We ran r2SCAN on a Zn–F defect pair (Zn_Sn–F_O) in rutile tin dioxide (charge -1) and found that its ⟨q_Bader⟩ over 4 O atoms at 3.2 Å from the defect centre is -1.29 e, its ⟨q_Bader⟩ over 2 O atoms at 3.9 Å from the defect centre is -1.29 e, its Bader charge on a single Sn atom at 4.0 Å from the defect centre is 2.58 e, its Bader charge on a single O atom at 4.0 Å from the defect centre is -1.29 e, its Bader charge on a single Sn atom at 4.1 Å from the defect centre is 2.57 e and its Bader charge on a single Sn atom at 4.6 Å from the defect centre is 2.58 e.
When a surface O atom (bonded to 3 Mg, and to Si of the adsorbate; 0.2 Å above the adsorbate-free surface's top heavy atom) beside the adsorbed product of the step O-H* + SiMe3(NMe2) → O-SiMe3* + HNMe2 on hydroxylated MgO(111), with 13.1 bridging OH per nm² (coverage 1.09 per nm²) is calculated with r2SCAN on r2SCAN+rVV10 geometries (remark: the product may have lower forms), the ground-state QTAIM charge of O is -1.63 e and the O Bader charge (core-hole state, incl. hole charge) is -0.93 e.
When an O atom (bonded to C, and to Si of the surface) of intact adsorbed acetic acid on bare β-Si3N4(0001) (coverage 0.67 per nm²) is calculated with r2SCAN on r2SCAN+rVV10 geometries (remark: the surface is metastable, as it has a lower form; at best metastable, as a reacted form is lower), the ground-state QTAIM charge of O is -1.40 e, the O Bader charge (core-hole state, incl. hole charge) is -0.80 e and the core-hole-induced increase in the adsorbate's Bader electron count (overestimates CT) is 0.31.
When a surface O atom (bonded to H and Si, and to Al of the adsorbate; 0.3 Å below the adsorbate-free surface's top heavy atom) beside intact adsorbed AlH3(NEtMe2) on hydroxylated α-cristobalite SiO2(101) (single silanols, 4.9 OH/nm²) (coverage 0.61 per nm²) is calculated with r2SCAN on r2SCAN+rVV10 geometries, the ground-state QTAIM charge of O is -1.52 e and the O Bader charge (core-hole state, incl. hole charge) is -0.91 e.
We ran r2SCAN on a vacancy–Ag defect pair (Vac_O–Ag_Zn) in ZnO (zinc oxide) (charge -1) and found that its ⟨q_Bader⟩ over 2 O atoms at 3.6 Å from the defect centre is -1.27 e, its ⟨q_Bader⟩ over 2 O atoms at 3.7 Å from the defect centre is -1.28 e, its ⟨q_Bader⟩ over 2 Zn atoms at 4.0 Å from the defect centre is 1.27 e and its ⟨q_Bader⟩ over 2 Zn atoms at 4.3 Å from the defect centre is 1.27 e.
We ran r2SCAN on r2SCAN+rVV10 geometries on an O atom (bonded to H and C; donating an H bond to F) of intact adsorbed acetic acid on amorphous Al2O3 with 7.2 F per nm² (coverage 0.90 per nm²) (remark: one small patch, and a learned potential made the glass; the surface is metastable, as it has a lower form) and found that its ground-state QTAIM charge of O is -1.22 e, its O Bader charge (core-hole state, incl. hole charge) is -0.72 e and its core-hole-induced increase in the adsorbate's Bader electron count (overestimates CT) is 0.10.
We ran r2SCAN on a vacancy–F defect pair (Vac_Hf–F_O) in monoclinic hafnium oxide (P2_1/c) (charge -3, on the O site with 3 Hf at 2.04 to 2.14 Å) and found that its Bader charge on a single O atom at 2.3 Å from the defect centre is -1.29 e, its ⟨q_Bader⟩ over 2 O atoms at 2.4 Å from the defect centre is -1.21 e, its Bader charge on a single Hf atom at 2.7 Å from the defect centre is 2.65 e, its Bader charge on a single O atom at 2.8 Å from the defect centre is -1.30 e, its Bader charge on a single O atom at 3.0 Å from the defect centre is -1.27 e and its Bader charge on a single Hf atom at 3.0 Å from the defect centre is 2.65 e.
We ran r2SCAN on S on O's site next to a vacancy of O in β-Ga2O3 (C2/m) (charge 0, on the O site with 3 Ga at 1.84 to 1.94 Å, atom: O with 3 Ga at 1.84 to 1.96 Å, 2.8 Å from the defect) and found that its O Bader charge q (ground state) is -1.29 e and its Δq_Bader(O) relative to the pristine bulk is 0.01 e.